Simulation summary

DFT-HSE06 gives the Ta-Si pair (Ta_Hf–Si_Hf) in ordered Hf₀.₅Zr₀.₅O₂ in Pc (ordered alloy, ground-state structure in each charge state) (remark: not checked against measurements) a minimum eigenvalue of the elastic dipole tensor P(q = -1), electron chemical potential at the VBM (positive for a defect that expands the host) of -5.1 eV, an intermediate principal value of the elastic dipole tensor (positive = expansive) for charge state -1, Fermi level at the VBM of 6.4 eV and a largest principal elastic dipole component, q = -1, Fermi level referenced to and set at the VBM (positive sign for lattice dilation) of 7.8 eV.

DFT-PBEsol predicts that W-site Mn at an edge dislocation with b ∥ ⟨100⟩ in W (tungsten) in Im3̄m (b = ⟨100⟩, line direction ⟨011⟩, slip plane (011), defect spacing of 8.9 Å along the line) has a shortest bond length of Mn at the dislocation core of 2.45 Å, a Löwdin charge on Mn at the dislocation core of 0.30 e, a distance from the dislocation core center to the most stable site of 1.8 Å and a ΔV/V (Voronoi) of its most favorable site in the clean core of -5.7 %.

r2SCAN ΔSCF on r2SCAN+rVV10 geometries gives a surface O atom (bonded to H and Si; donating an H bond to N; 0.8 Å below the adsorbate-free surface's top heavy atom) beside reacted aniline (split into C7H9N (with CH3 from the slab, with no bond to the surface) and H (on O)) on α-cristobalite SiO₂(101) with a surface OCH₃ density of 4.9 nm⁻² (surface coverage 0.61 nm⁻²) (remark: its lab check passed, but had no case like this; other products may be lower) an O 1s binding energy (referenced to the vacuum level of the adsorbate-free surface, calibrated to one measured line) of 536.31 eV, an EB(O 1s) − EB(substrate O 1s) of -0.54 eV, an initial-state component of the O 1s binding energy shift with respect to the substrate line of -0.67 eV and an O 1s core-level shift from the substrate line (final-state part only) of 0.13 eV.

r2SCAN+rVV10 on r2SCAN geometries gives cleavage on the (111) plane of NbC in Fm-3m (cut between atomic planes 1.29 Å apart, with C outermost on one side and Nb on the other) (remark: not checked against measurements; r2SCAN probably overstates the clean faces' magnetism; may depend on the slab's thickness) a relaxed work of separation W_sep in the 1×1 surface cell (both surfaces combined) of 9.08 J m⁻².

DFT-r2SCAN gives an In atom (bonded to 6 O; 3.83 Å from the defect) at an O vacancy with one H 3.4 Å away (charge -1; as H on metal; the missing O was bonded to 1 In, 1 Ga and 2 Zn; the metals nearest to the vacant site are In at 1.4 Å, In at 2.1 Å, In at 2.1 Å, Zn at 3.0 Å and Ga at 3.4 Å) in amorphous In-Ga-Zn-O (In:Ga:Zn = 4:2:3) (remark: such values missed their lab check, which had only other elements; a learned potential made the glass; metals trap two of the electrons, and in HSE06 such forms are almost never as stable as charge +1) a ¹¹⁵In nuclear quadrupole coupling constant (C_Q) of -274 MHz and an EFG tensor asymmetry of 0.60.

rev-vdW-DF2//r2SCAN+rVV10 predicts that H₂ on non-crystalline HfO₂ with 6.7 F per nm² (0.84 intact molecules per nm²) (remark: not checked against measurements; one small patch, and a learned potential made the glass; the surface is metastable, as it has a lower form) has an Ead (negative values indicate attraction to the surface) of -0.14 eV.

DFT-r2SCAN gives interstitial manganese atom at a pure-edge Lomer dislocation in Si (silicon) in Fd3̄m (Burgers vector 1/2⟨110⟩, line along ⟨110⟩, glide plane (001), core structure: 5/7 ring, one defect per 15.4 Å of line) (remark: this method missed its lab check; may be much too strong, as the cell's other dislocations add to the shear; the crystal between the cell's cores is strongly sheared) a binding energy to the dislocation (positive = attractive) for a mid-gap Fermi level, charge state 0 at the core and +1 in the bulk of 0.58 eV, a segregation energy to the dislocation for charge state +1, sign chosen so that positive means attraction of 0.47 eV and a segregation energy to the dislocation for charge state 0, sign chosen so that positive means attraction of 0.67 eV.

RPBE-D3//r2SCAN+rVV10 predicts that EtSH adsorbed on GaN(0001), with three F for every four top Ga atoms (0.95 intact molecules per nm²) (remark: not checked against measurements; the slab has an unscreened polarization field; a bond of the surface opens) has an Ead (negative values indicate attraction to the surface) of -1.78 eV.

DFT-HSE06 gives the O-Hf pair (Oᵢ–Hf_Y) in cubic yttrium oxide (charge 0, spin 1/2, on the Y site with 6 O at a mean 2.28 Å, about C1 symmetry, nucleus: O with 1 Hf at 2.14 Å and 3 Y at 2.22 to 2.34 Å, 2.51 Å from the atom with the most spin) (remark: this charge is never the stable one) an a_iso(¹⁷O) of -3.60 MHz, an anisotropic ¹⁷O hyperfine coupling constant b (A∥ = a + 2b) of -3.36 MHz, a nuclear quadrupole coupling constant of ¹⁷O of -1.84 MHz, an asymmetry parameter of the electric-field-gradient (EFG) tensor of 0.86, a net spin within the atom's Voronoi cell of 0.016 electrons and a l = 0 projected spin population in the atom's PAW sphere of 0.001 electrons.

DFT-HSE06 predicts that the N-N pair (N_O–N_O) in monoclinic zirconia (charge +2, spin 1, on the O site with 3 Zr at a mean 2.09 Å and the O site with 3 Zr at a mean 2.09 Å, about C1 symmetry, nucleus: Zr with 6 O at 2.07 to 2.26 Å and 1 N at 2.28 Å, 2.28 Å from the atom with the most spin) (remark: the ground state is unsure) has a quadrupole interaction constant eQV_zz/h for zirconium-91 of 26.9 MHz, an asymmetry parameter of the electric-field-gradient (EFG) tensor of 0.81, a net spin within the atom's Voronoi cell of 0.037 electrons, a l = 0 projected spin population in the atom's PAW sphere of 0.008 electrons, a PAW-sphere p spin population of the atom of 0.004 electrons and a d contribution to the site's PAW-sphere spin magnetisation of 0.019 electrons.

DFT-r2SCAN gives an O atom (bonded to 3 Ga and 1 Zn; 3.13 Å from the defect) at interstitial H (charge -1; as a hydroxyl; nearest metals Ga at 2.4 Å, Ga at 2.5 Å, Ga at 2.6 Å, Ga at 2.6 Å and Ga at 2.9 Å) in amorphous Ga-Zn oxide (Ga:Zn = 5:1) (remark: such values missed their lab check; a learned potential made the glass; metals trap two of the electrons; includes a lasting rearrangement of the glass) a nuclear quadrupole coupling constant C_Q of ¹⁷O of 2.21 MHz and an EFG tensor asymmetry of 0.50.

HSE06 on r2SCAN geometries predicts that an In atom (bonded to 6 O; 3.58 Å from the defect) at interstitial H (charge -1; as H on metal; nearest metals In at 1.9 Å, In at 1.9 Å, Ga at 3.2 Å, Ga at 3.3 Å and Ga at 3.3 Å) in amorphous In-Ga-Zn-O (In:Ga:Zn = 3:1:1) (remark: such values missed their lab check, which had only other elements; a learned potential made the glass; usually not the lowest form at this charge) has a ¹¹⁵In nuclear quadrupole coupling constant (C_Q) of 231 MHz.

HSE06 on r2SCAN geometries gives a Zn atom (bonded to 4 O; 2.98 Å from the defect) at an O vacancy (charge +2; the missing O was bonded to 2 Ga and 1 Zn; nearest metals Ga at 2.1 Å, Zn at 2.6 Å, Zn at 3.0 Å, Ga at 3.3 Å and Zn at 3.4 Å) in a-GaZnO (Ga:Zn = 1:5) (remark: such values missed their lab check; a learned potential made the glass; the sign means little, as η is near 1) a ⁶⁷Zn quadrupole coupling constant (C_Q) of 8.3 MHz.

HSE06 on r2SCAN geometries gives an O atom (bonded to 1 In and 2 Ga at 1.85 to 2.19 Å) in amorphous In-Ga-Zn-O (In:Ga:Zn = 1:2:1) (defect-free quenched configuration #5) (remark: such values missed their lab check; a learned potential made the glass) a nuclear quadrupole coupling constant C_Q of ¹⁷O of -3.74 MHz.

DFT-PBEsol gives diffusion of the pair of substitutional As and a vacancy on Si sites along the coincidence interface of tetragonal MoSi2(110) with Ti-terminated TiN(111) (domain-matched at 4:9 surface unit cells, 0.1° twist, TiN carrying strains of 0.9% and 0.6%) (remark: the same calculation in r2SCAN missed its lab check; an idealized interface) a point-defect segregation energy from bulk MoSi₂ (negative if exothermic) of -1.18 eV.

r2SCAN+rVV10//rev-vdW-DF2 gives CH₃CH(CH₃)OH* dissociation to CH₃CH(CH₃)O* and H* on the Rh(111) surface at a Cp precoverage of 1.9 nm⁻² (1.57 nm² surface supercell) (remark: the same calculation in rev-vdW-DF2 missed its lab check on clean surfaces' barriers; the slab's lower magnetic state isn't used; the clean surface's cell may differ in width) an ETS(covered) − ETS(clean), both relative to the gas phase of -0.07 eV.